DFT results

Mo2Si8WZr (P4/mmm, tetragonal) | PET-OMat-S (machine-learned potential) (remark: without LO-TO splitting) | highest-frequency Γ mode without LO–TO splitting 422 cm^-1
Al2As3Ga3P2 (Cm, monoclinic), +0.75% shear strain between [001] and [010] | DFT (r2SCAN) (remark: without LO-TO splitting) | highest-frequency Γ mode without LO–TO splitting 432 cm^-1
Al2LaPt2Sc (P-3m1, trigonal), at 4 GPa | hybrid DFT (HSE06) (remark: without LO-TO splitting) | highest-frequency Γ mode without LO–TO splitting 341 cm^-1
hexagonal OZr, +1.8% shear strain between [0001] and [1-100] | DFT (r2SCAN) (remark: without LO-TO splitting) | highest-frequency Γ mode without LO–TO splitting 530 cm^-1
AlCuV2 (I4/mmm, tetragonal) | DFT-PBEsol (remark: without LO-TO splitting) | highest-frequency Γ mode without LO–TO splitting 376 cm^-1
AgAu2ISe3Te (Cm, monoclinic) | DFT (r2SCAN) (remark: without LO-TO splitting) | highest-frequency Γ mode without LO–TO splitting 220 cm^-1
AlBP2 (Pmn2_1, orthorhombic), +2.25% uniaxial strain along [100] | DFT-PBEsol (remark: without LO-TO splitting) | highest-frequency Γ mode without LO–TO splitting 682 cm^-1
Cu3GeN (Pm-3m, cubic) | N12 (remark: without LO-TO splitting) | highest-frequency Γ mode without LO–TO splitting 491 cm^-1